{"formula": "amorphous In-Ga-Zn-O (In:Ga:Zn = 2:1:1)", "case": "O atom (bonded to 1 In, 1 Ga and 1 Zn; 2.93 Å from the defect) at an O vacancy holding two H (charge +2; as one H on metal and a hydroxyl; the missing O was bonded to 4 In; nearest metals In at 2.0 Å, In at 2.3 Å, In at 2.4 Å, In at 2.7 Å and In at 3.6 Å)", "xc": "HSE06 on r²SCAN geometries", "remark": "such values missed their lab check; a learned potential made the glass", "¹⁷O quadrupole coupling C_Q (eQV_zz/h) [MHz]": 2.43}
{"formula": "amorphous In-Ga-Zn-O (In:Ga:Zn = 1:2:1)", "case": "O atom (bonded to 1 In, 1 Ga and 1 Zn; 2.81 Å from the defect) at an O vacancy holding one H (charge -1; as H on metal; the missing O was bonded to 1 In, 2 Ga and 1 Zn; nearest metals Zn at 1.8 Å, In at 2.2 Å, Ga at 2.4 Å, Ga at 3.1 Å and Zn at 3.4 Å)", "xc": "HSE06 on r²SCAN geometries", "remark": "such values missed their lab check; a learned potential made the glass; it may ionize in a larger cell; metals trap two of the electrons, and in HSE06 such forms are almost never as stable as charge +1", "¹⁷O quadrupole coupling C_Q (eQV_zz/h) [MHz]": 5.40}
{"formula": "amorphous In-Ga-Zn-O (In:Ga:Zn = 2:2:1)", "case": "O atom (bonded to 2 In and 1 Zn at 1.89 to 2.07 Å), defect-free, melt-quenched sample 2", "xc": "HSE06 on r²SCAN geometries", "remark": "such values missed their lab check; a learned potential made the glass", "¹⁷O quadrupole coupling C_Q (eQV_zz/h) [MHz]": 6.17}
{"formula": "amorphous InGaZnO₄ (a-InGaZnO₄)", "case": "O atom (bonded to 2 In, 1 Ga and 1 Zn; 2.80 Å from the defect) at an O vacancy holding one H (charge +1; as H on metal; the missing O was bonded to 3 In and 1 Zn; nearest metals Zn at 1.8 Å, In at 2.1 Å, In at 2.4 Å, In at 2.5 Å and Ga at 3.6 Å)", "xc": "LAK on r²SCAN geometries", "remark": "such values missed their lab check; a learned potential made the glass", "¹⁷O quadrupole coupling C_Q (eQV_zz/h) [MHz]": 2.34}
{"formula": "amorphous In-Ga-Zn-O (In:Ga:Zn = 5:1:6)", "case": "O atom (bonded to 1 In, 1 Ga and 1 Zn; to 1 In, 1 Ga and 2 Zn without the defect; 2.90 Å from the defect) at interstitial H (charge -1; as a hydroxyl; nearest metals Zn at 2.3 Å, Zn at 2.3 Å, Zn at 2.5 Å, In at 2.6 Å and Ga at 2.7 Å)", "xc": "LAK on r²SCAN geometries", "remark": "such values missed their lab check; a learned potential made the glass; it may ionize in a larger cell; metals trap two of the electrons, and in HSE06 such forms are almost never as stable as charge +1; includes a lasting rearrangement of the glass", "¹⁷O quadrupole coupling C_Q (eQV_zz/h) [MHz]": 4.76}
{"formula": "amorphous In-Ga-Zn-O (In:Ga:Zn = 10:1:1)", "case": "O atom (bonded to 2 In and 1 Ga; to 3 In and 1 Ga without the defect; 3.80 Å from the defect) at interstitial H (charge -1; as a hydroxyl; nearest metals Zn at 2.3 Å, Ga at 2.4 Å, In at 2.6 Å, In at 2.6 Å and In at 2.9 Å)", "xc": "HSE06 on r²SCAN geometries", "remark": "such values missed their lab check; a learned potential made the glass; it may ionize in a larger cell; metals trap two of the electrons, and in HSE06 such forms are almost never as stable as charge +1; includes a lasting rearrangement of the glass", "¹⁷O quadrupole coupling C_Q (eQV_zz/h) [MHz]": 6.15}
{"formula": "a-Ga-Zn-O (cation ratio Ga:Zn = 1:2)", "case": "O atom (bonded to 1 Ga and 3 Zn at 1.92 to 2.04 Å), defect-free, melt-quenched sample 2", "xc": "r²SCAN", "remark": "such values missed their lab check; a learned potential made the glass", "¹⁷O quadrupole coupling C_Q (eQV_zz/h) [MHz]": 2.08, "EFG asymmetry parameter η": 0.19}
{"formula": "amorphous In-Ga-Zn-O (In:Ga:Zn = 1:3:2)", "case": "O atom (bonded to 1 Ga and 2 Zn; 2.65 Å from the defect) at interstitial H (charge -1; as H on metal; nearest metals Ga at 1.6 Å, Ga at 2.5 Å, Zn at 2.8 Å, Zn at 2.9 Å and Zn at 3.4 Å)", "xc": "r²SCAN", "remark": "such values missed their lab check; a learned potential made the glass; usually not the lowest form at this charge; includes a lasting rearrangement of the glass", "¹⁷O quadrupole coupling C_Q (eQV_zz/h) [MHz]": 4.38, "EFG asymmetry parameter η": 0.20}
{"formula": "amorphous In-Ga-Zn-O (In:Ga:Zn = 1:4:1)", "case": "O atom (bonded to 1 In and 2 Ga at 1.90 to 2.14 Å), defect-free, melt-quenched sample 2", "xc": "r²SCAN with semicore states", "remark": "such values missed their lab check; a learned potential made the glass", "¹⁷O quadrupole coupling C_Q (eQV_zz/h) [MHz]": 3.50}
{"formula": "amorphous In-Ga oxide (In:Ga = 1:1)", "case": "O atom (bonded to 2 In and 1 Ga; to 3 In and 1 Ga without the defect; 2.44 Å from the defect) at an O vacancy (charge +2; the missing O was bonded to 4 In; nearest metals In at 2.1 Å, In at 2.2 Å, In at 2.5 Å, In at 2.7 Å and Ga at 3.7 Å)", "xc": "LAK on r²SCAN geometries", "remark": "such values missed their lab check; a learned potential made the glass; the sign means little, as η is near 1", "¹⁷O quadrupole coupling C_Q (eQV_zz/h) [MHz]": -4.14}
{"formula": "amorphous Ga₂O₃ (a-Ga₂O₃)", "case": "O atom (bonded to 3 Ga; 2.90 Å from the defect) at an O vacancy holding one H (charge -1; as H on metal; the missing O was bonded to 3 Ga; nearest metals Ga at 1.3 Å, Ga at 1.6 Å, Ga at 2.6 Å, Ga at 3.5 Å and Ga at 3.5 Å)", "xc": "r²SCAN", "remark": "such values missed their lab check; a learned potential made the glass; metals trap two of the electrons, and in HSE06 such forms are almost never as stable as charge +1", "¹⁷O quadrupole coupling C_Q (eQV_zz/h) [MHz]": 5.09, "EFG asymmetry parameter η": 0.35}
{"formula": "a-In-Zn-O (cation ratio In:Zn = 5:1)", "case": "O atom (bonded to 2 In and 2 Zn at 2.00 to 2.17 Å), defect-free, melt-quenched sample 2", "xc": "r²SCAN", "remark": "such values missed their lab check; a learned potential made the glass", "¹⁷O quadrupole coupling C_Q (eQV_zz/h) [MHz]": -1.84, "EFG asymmetry parameter η": 0.40}
{"formula": "amorphous In-Ga-Zn oxide (In:Ga:Zn = 5:1:3)", "case": "O atom (bonded to 3 In and 1 Zn; 3.73 Å from the defect) at interstitial H (charge -1; as H on metal; nearest metals Zn at 1.7 Å, In at 1.7 Å, Zn at 2.5 Å, In at 3.1 Å and In at 3.3 Å)", "xc": "HSE06 on r²SCAN geometries", "remark": "such values missed their lab check; a learned potential made the glass; usually not the lowest form at this charge", "¹⁷O quadrupole coupling C_Q (eQV_zz/h) [MHz]": 3.46}
{"formula": "amorphous In-Ga-Zn oxide (In:Ga:Zn = 1:1:2)", "case": "O atom (bonded to 1 In, 1 Ga and 2 Zn at 1.95 to 2.27 Å), defect-free, quenched sample 1", "xc": "r²SCAN", "remark": "such values missed their lab check; a learned potential made the glass", "¹⁷O quadrupole coupling C_Q (eQV_zz/h) [MHz]": 2.45, "EFG asymmetry parameter η": 0.84}
{"formula": "amorphous In-Ga-Zn-O (In:Ga:Zn = 3:1:1)", "case": "O atom (bonded to 1 In, 1 Ga and 1 Zn; 2.98 Å from the defect) at an O vacancy holding two H (charge +2; as one H on metal and a hydroxyl; the missing O was bonded to 3 In; nearest metals In at 1.8 Å, In at 2.5 Å, In at 2.7 Å, Zn at 3.3 Å and In at 3.5 Å)", "xc": "LAK on r²SCAN geometries", "remark": "such values missed their lab check; a learned potential made the glass", "¹⁷O quadrupole coupling C_Q (eQV_zz/h) [MHz]": 2.94}
{"formula": "a-Ga-Zn-O (cation ratio Ga:Zn = 5:1)", "case": "O atom (of a hydroxyl; neighbours Zn at 1.95 Å (which has 5 O), Ga at 1.96 Å (5 O); H at 0.969 Å; 0.97 Å from the defect) at interstitial H (charge -1; as a hydroxyl; nearest metals Zn at 2.4 Å, Ga at 2.4 Å, Ga at 2.9 Å, Ga at 3.1 Å and Ga at 3.6 Å)", "xc": "LAK on r²SCAN geometries", "remark": "such values missed their lab check; a learned potential made the glass; metals trap two of the electrons, and in HSE06 such forms are almost never as stable as charge +1; includes a lasting rearrangement of the glass", "¹⁷O quadrupole coupling C_Q (eQV_zz/h) [MHz]": 7.76, "EFG asymmetry parameter η": 0.86}
{"formula": "amorphous In-Ga-Zn-O (In:Ga:Zn = 3:1:2)", "case": "O atom (bonded to 3 In; 3.43 Å from the defect) at an O vacancy (charge +2; the missing O was bonded to 3 In and 1 Zn; nearest metals In at 2.4 Å, In at 2.5 Å, In at 2.6 Å, Zn at 2.8 Å and In at 3.5 Å)", "xc": "LAK on r²SCAN geometries", "remark": "such values missed their lab check; a learned potential made the glass", "¹⁷O quadrupole coupling C_Q (eQV_zz/h) [MHz]": 5.47}
{"formula": "a-In-Zn-O (cation ratio In:Zn = 1:1)", "case": "O atom (bonded to 3 In and 1 Zn at 1.99 to 2.52 Å), defect-free, melt-quenched sample 2", "xc": "r²SCAN", "remark": "such values missed their lab check; a learned potential made the glass", "¹⁷O quadrupole coupling C_Q (eQV_zz/h) [MHz]": -2.80, "EFG asymmetry parameter η": 0.52}
{"formula": "amorphous In-Ga-Zn-O (In:Ga:Zn = 2:3:1)", "case": "O atom (bonded to 1 In, 1 Ga and 1 Zn; 2.78 Å from the defect) at an O vacancy holding two H (charge 0; as two H on metals; the missing O was bonded to 2 In, 1 Ga and 1 Zn; nearest metals In at 1.8 Å, Ga at 2.1 Å, Zn at 2.4 Å, In at 2.4 Å and In at 3.4 Å)", "xc": "r²SCAN", "remark": "such values missed their lab check; a learned potential made the glass", "¹⁷O quadrupole coupling C_Q (eQV_zz/h) [MHz]": 5.64, "EFG asymmetry parameter η": 0.50}
{"formula": "amorphous In-Ga-Zn-O (In:Ga:Zn = 4:1:1)", "case": "O atom (neighbours Ga at 1.90 Å (which has 4 O), In at 2.23 Å (5 O), In at 2.26 Å (6 O), In at 2.28 Å (6 O); 3.59 Å from the defect) at an O vacancy holding one H (charge -1; as H on metal; the missing O was bonded to 1 In and 2 Ga; nearest metals Zn at 1.7 Å, In at 1.8 Å, In at 2.3 Å, In at 2.4 Å and Ga at 3.5 Å)", "xc": "HSE06 on r²SCAN geometries", "remark": "such values missed their lab check; a learned potential made the glass; metals trap two of the electrons, and in HSE06 such forms are almost never as stable as charge +1", "¹⁷O quadrupole coupling C_Q (eQV_zz/h) [MHz]": 2.21, "EFG asymmetry parameter η": 0.17}
{"formula": "amorphous In-Ga-Zn-O (In:Ga:Zn = 4:2:3)", "case": "O atom (bonded to 2 In, 1 Ga and 1 Zn at 1.86 to 2.27 Å), defect-free, melt-quenched sample 1", "xc": "r²SCAN with semicore states", "remark": "such values missed their lab check; a learned potential made the glass", "¹⁷O quadrupole coupling C_Q (eQV_zz/h) [MHz]": 3.14}
{"formula": "a-In-Zn-O (cation ratio In:Zn = 1:2)", "case": "O atom (bonded to 2 In and 2 Zn at 2.02 to 2.14 Å), defect-free, melt-quenched sample 1", "xc": "r²SCAN", "remark": "such values missed their lab check; a learned potential made the glass", "¹⁷O quadrupole coupling C_Q (eQV_zz/h) [MHz]": -1.82, "EFG asymmetry parameter η": 0.78}
{"formula": "a-In-Ga-O (cation ratio In:Ga = 2:1)", "case": "O atom (bonded to 1 In and 2 Ga; 3.09 Å from the defect) at an O vacancy (charge 0; the missing O was bonded to 3 In and 1 Ga; nearest metals In at 1.7 Å, In at 2.0 Å, Ga at 2.2 Å, In at 2.7 Å and Ga at 3.3 Å)", "xc": "HSE06 on r²SCAN geometries", "remark": "such values missed their lab check; a learned potential made the glass; includes a lasting rearrangement of the glass", "¹⁷O quadrupole coupling C_Q (eQV_zz/h) [MHz]": 4.38}
{"formula": "amorphous In-Ga-Zn-O (In:Ga:Zn = 1:1:4)", "case": "O atom (bonded to 1 Ga and 3 Zn; 3.69 Å from the defect) at an O vacancy (charge 0; the missing O was bonded to 1 In, 1 Ga and 1 Zn; nearest metals In at 1.9 Å, Zn at 2.0 Å, Ga at 2.0 Å, Zn at 3.2 Å and Zn at 3.3 Å)", "xc": "HSE06 on r²SCAN geometries", "remark": "such values missed their lab check; a learned potential made the glass; it may ionize in a larger cell; the sign means little, as η is near 1", "¹⁷O quadrupole coupling C_Q (eQV_zz/h) [MHz]": 2.39}
{"formula": "a-Ga-Zn-O (cation ratio Ga:Zn = 1:1)", "case": "O atom (bonded to 2 Ga and 1 Zn; 2.24 Å from the defect) at an O vacancy holding one H (charge -1; as H on metal; the missing O was bonded to 2 Ga and 2 Zn; nearest metals Zn at 1.9 Å, Ga at 2.1 Å, Ga at 2.1 Å, Zn at 2.2 Å and Zn at 3.2 Å)", "xc": "r²SCAN", "remark": "such values missed their lab check; a learned potential made the glass; metals trap two of the electrons, and in HSE06 such forms are almost never as stable as charge +1", "¹⁷O quadrupole coupling C_Q (eQV_zz/h) [MHz]": 5.53, "EFG asymmetry parameter η": 0.69}